W2Si in P-3m1 | BEEF-vdW | product of resistivity and electron mean free path in the ab plane 7.089 10⁻¹⁶ Ω m² | ρλ product along [001] 5.376 10⁻¹⁶ Ω m²
BaPdInSn2 in I4mm | PBEsol | product of resistivity and electron mean free path in the ab plane 24.44 10⁻¹⁶ Ω m² | ρλ product along [001] 21.01 10⁻¹⁶ Ω m² | Poisson's ratio (Voigt–Reuss–Hill average) 0.312 | speed of sound (longitudinal, polycrystalline) 3.598 km/s | speed of sound (shear waves, polycrystal) 1.881 km/s | θ_D from elastic constants 210.4 K
MgScTi2N in P4/mmm | PBEsol | product of resistivity and electron mean free path in the ab plane 14.87 10⁻¹⁶ Ω m² | ρλ product along [001] 13.57 10⁻¹⁶ Ω m² | Poisson's ratio (Voigt–Reuss–Hill average) 0.216 | speed of sound (longitudinal, polycrystalline) 8.056 km/s | speed of sound (shear waves, polycrystal) 4.849 km/s | θ_D from elastic constants 642.1 K
Ag in Fm-3m, -0.8% uniaxial strain along [111] | PBEsol | product of resistivity and electron mean free path in the ab plane 8.389 10⁻¹⁶ Ω m² | ρλ product along [001] 8.327 10⁻¹⁶ Ω m² | E_strained − E_unstrained 0.423 meV atom⁻¹ | σ (uniaxial, tension positive) -1.165 GPa
AgCaSrBa2 in P4/mmm, #123 | PBEsol | product of resistivity and electron mean free path in the ab plane 36.87 10⁻¹⁶ Ω m² | ρλ product along [001] 36.49 10⁻¹⁶ Ω m² | Poisson's ratio (Voigt–Reuss–Hill average) 0.284 | speed of sound (longitudinal, polycrystalline) 2.815 km/s | speed of sound (shear waves, polycrystal) 1.545 km/s | θ_D from elastic constants 140.6 K
Cu4PtLa in P-6m2, #187 | PBEsol | product of resistivity and electron mean free path in the ab plane 20.36 10⁻¹⁶ Ω m² | ρλ product along [001] 9.784 10⁻¹⁶ Ω m² | Poisson's ratio (Voigt–Reuss–Hill average) 0.353 | speed of sound (longitudinal, polycrystalline) 4.295 km/s | speed of sound (shear waves, polycrystal) 2.049 km/s | θ_D from elastic constants 273.4 K
CuPt3 in P4/mmm, #123, on the lattice of Au3Cu | PBEsol | product of resistivity and electron mean free path in the ab plane 5.300 10⁻¹⁶ Ω m² | ρλ product along [001] 6.433 10⁻¹⁶ Ω m²
Au2CuIn in I4/mmm | r2SCAN | product of resistivity and electron mean free path in the ab plane 8.848 10⁻¹⁶ Ω m² | ρλ product along [001] 7.903 10⁻¹⁶ Ω m²
AlZnCuNi in P4mm, #99, on the lattice of PdCuZnAl | PBEsol | product of resistivity and electron mean free path in the ab plane 8.069 10⁻¹⁶ Ω m² | ρλ product along [001] 8.545 10⁻¹⁶ Ω m²
Cu2Rh in I4/mmm, #139 | r2SCAN | product of resistivity and electron mean free path in the ab plane 5.989 10⁻¹⁶ Ω m² | ρλ product along [001] 12.27 10⁻¹⁶ Ω m²
SnPd2Au in P3m1, #156, on the lattice of AuAg2Sn | PBEsol | product of resistivity and electron mean free path in the ab plane 10.05 10⁻¹⁶ Ω m² | ρλ product along [001] 16.24 10⁻¹⁶ Ω m²
Na in Im-3m, -1.5% biaxial strain in the (111) plane | PBEsol | product of resistivity and electron mean free path in the ab plane 13.78 10⁻¹⁶ Ω m² | ρλ product along [001] 13.81 10⁻¹⁶ Ω m² | average in-plane stress (tensile positive) -0.224 GPa
Zr2PdIn in P4/mmm | r²SCAN+D3(BJ) | product of resistivity and electron mean free path in the ab plane 11.52 10⁻¹⁶ Ω m² | ρλ product along [001] 13.58 10⁻¹⁶ Ω m²
ScZnS2 in R-3m, #166 | BEEF-vdW | product of resistivity and electron mean free path in the ab plane 23.98 10⁻¹⁶ Ω m² | ρλ product along [001] 14.61 10⁻¹⁶ Ω m²
Ag2YLa in P4/mmm, #123 | PBEsol | product of resistivity and electron mean free path in the ab plane 10.76 10⁻¹⁶ Ω m² | ρλ product along [001] 16.94 10⁻¹⁶ Ω m²
CuIrBa2 in R3m, #160 | r2SCAN | product of resistivity and electron mean free path in the ab plane 61.68 10⁻¹⁶ Ω m² | ρλ product along [001] 33.80 10⁻¹⁶ Ω m²
bct indium metal, -2% uniaxial strain along [001] | r2SCAN | product of resistivity and electron mean free path in the ab plane 7.117 10⁻¹⁶ Ω m² | ρλ product along [001] 6.816 10⁻¹⁶ Ω m²
AlAg2Sr in R3m, #160, on the lattice of SrAg2Zn | PBEsol | product of resistivity and electron mean free path in the ab plane 9.056 10⁻¹⁶ Ω m² | ρλ product along [001] 34.71 10⁻¹⁶ Ω m²
Sc2S in P-3m1, #164 | PBEsol | product of resistivity and electron mean free path in the ab plane 20.51 10⁻¹⁶ Ω m² | ρλ product along [001] 19.25 10⁻¹⁶ Ω m²
hcp elemental cadmium | r2SCAN | product of resistivity and electron mean free path in the ab plane 12.42 10⁻¹⁶ Ω m² | ρλ product along [001] 12.46 10⁻¹⁶ Ω m²
AlPtCaSr in R3m, #160 | r2SCAN | product of resistivity and electron mean free path in the ab plane 15.22 10⁻¹⁶ Ω m² | ρλ product along [001] 21.51 10⁻¹⁶ Ω m²
ZnTiGe in P-6m2, #187 | r2SCAN | product of resistivity and electron mean free path in the ab plane 16.60 10⁻¹⁶ Ω m² | ρλ product along [001] 7.921 10⁻¹⁶ Ω m²
SnCuRh2 in P4/mmm, #123 | r2SCAN | product of resistivity and electron mean free path in the ab plane 17.25 10⁻¹⁶ Ω m² | ρλ product along [001] 16.15 10⁻¹⁶ Ω m²
zirconium disilicide in P6/mmm, #191 | r2SCAN | product of resistivity and electron mean free path in the ab plane 8.174 10⁻¹⁶ Ω m² | ρλ product along [001] 8.232 10⁻¹⁶ Ω m² | relative total energy (Cmcm phase taken as zero) 364.6 meV atom⁻¹